DFT results

an unsupported w-ZnO(10-10) film (P6_3mc, 6 cation layers) (2×1 cell, bare, doped with 1 Be for Zn per 34 Å² cell, dopants in the second cation layer) was studied in LDA on r²SCAN+rVV10 geometries (remark: not checked against measurements), where its solution energy (taking up wurtzite BeO and giving off wurtzite ZnO) equals 0.540 eV per Be and its change on doping in the vacuum-level step (face near the dopants minus far face) equals 0.06 eV. Within one-shot HSE06 on r²SCAN+rVV10 orbitals and geometries, a free-standing (001) slab of polar orthorhombic (Pca21) ZrO2 with 6 cation layers (polar axis c, 1×2 cell, with 2 × (OH⁻ added on the positive face and H⁺ added on the negative face), doped with 1 Be for Zr and 1 O vacancy per 53 Å² cell, dopants in the outermost cation layer at the polarization's positive face) (remark: not checked against measurements; includes a lasting rearrangement of the host) is found to have a solution energy (taking up wurtzite BeO and giving off monoclinic ZrO2) of 0.840 eV per Be.